Computed values

the reaction CH3CHC(O)CHC* → CH2CHC(O)CHC* + H* on Ru(0001) was studied in RPBE//rev-vdW-DF2, where its activation barrier from the adsorbed reactant equals 0.52 eV.

Sb on Ga's site in β-Ga2O3 (space group C2/m) (charge 0, on the Ga site with 6 O at 1.94 to 2.07 Å, atom: Sb with 6 O at 2.12 to 2.37 Å, part of the defect) was studied in r2SCAN ΔSCF (remark: such values missed their lab check, which had only other elements), where its core-level Sb 3d binding-energy shift (relative to Sb on Ga's site at charge +2) equals -2.59 eV, its initial-state part of the Sb 3d shift (relative to Sb on Ga's site at charge +2) equals -2.47 eV and its final-state (screening) part of the Sb 3d shift (relative to Sb on Ga's site at charge +2) equals -0.12 eV.

gaseous Sc(SiMe3)Cl2⁺ (doublet, rearranged, cation of: dichloro(trimethylsilyl)scandium) was studied in ωB97X-D3(BJ), where its Sc-Si distance equals 2.695 Å and its shortest Sc-Cl distance equals 2.241 Å.

The initial uptake of tricarbonyl(trimethylenemethane)ruthenium with no inhibitor on bare Ru(0001) versus dried amorphous SiO2, with strained, exposed Si and 1.4 free OH per nm² (precursor at 10 Pa) was studied in transition-state theory on r2SCAN+rVV10 (no better than guessing on published processes) (remark: this method missed its lab check on sticking probabilities; first steps on ideal surfaces, not a film's selectivity; one patch of a glass that a learned potential made; the limits are for a further step that takes 1 s or no time; the slab has a lower form; this approach missed its lab check on selectivity; uptake on Ru(0001) may be too high; uptake on dried SiO2 is rough), where its lower limit of log10 of the uptake rate on Ru(0001) over that on dried SiO2 (250 °C) equals 7.6, its lower limit of log10 of the uptake rate on Ru(0001) over that on dried SiO2 (350 °C) equals 7.2, its upper limit of log10 of the uptake rate on Ru(0001) over that on dried SiO2 (250 °C) equals 10.7 and its upper limit of log10 of the uptake rate on Ru(0001) over that on dried SiO2 (350 °C) equals 11.8.